DFT results

| crystal | space group | case | theory | remark | isotropic ⁷³Ge hyperfine coupling a [MHz] | axial ⁷³Ge hyperfine coupling b (A∥ = a + 2b) [MHz] |
|---|---|---|---|---|---|---|
| monoclinic zirconia | - | Ge-for-Zr substitution complexed with a F-for-O substitution, charge 0, spin 1/2, on the O site with 3 Zr at a mean 2.09 Å, about C1 symmetry, nucleus: Ge with 4 O at 1.83 to 2.23 Å, part of the defect and with the most spin | hybrid DFT (HSE06) | this charge is never the stable one; the isotropic part lacks core polarization | -1123 | -14.1 |
| germanium-I | - | substitutional Mg dopant, at the measured lattice, charge -1, spin 1/2, about Cs symmetry, nucleus: Ge with 4 Ge at 2.42 to 2.46 Å, 2.42 Å from the atom with the most spin, mean of 2 alike | PBEsol on HSE06 geometries | not fully relaxed; probably depends on the cell's size; sensitive to the k-mesh; the isotropic part lacks core polarization | 0.28 | -1.23 |
| rutile GeO2 | P42/mnm | Sc on Ge's site, charge 0, spin 1/2, about Cs symmetry, nucleus: Ge with 6 O at 1.83 to 1.97 Å, 1.97 Å from the atom with the most spin | hybrid DFT (HSE06) | the isotropic part lacks core polarization | 6.44 | 0.17 |
| zinc blende SiGe | - | Au-for-Si substitution, an ordered alloy, charge 0, spin 1/2, about Cs symmetry, nucleus: Ge with 3 Si at 2.35 to 2.43 Å and 1 Au at 2.47 Å, 3.9 Å from the atom with the most spin | r2SCAN on HSE06 geometries | not the lowest state that a search found; the ground state is unsure; sensitive to the k-mesh; rough, as it's sensitive to the k-mesh; the isotropic part lacks core polarization | 21.5 | 4.77 |
| A-lanthanum oxide | - | Si-for-La substitution complexed with a Ge-for-La substitution, charge -1, spin 1/2, about C1 symmetry, nucleus: Ge with 2 O at 1.91 to 1.95 Å, part of the defect and with the most spin | r2SCAN on HSE06 geometries | this charge is never the stable one; the isotropic part lacks core polarization | 27.8 | -27.0 |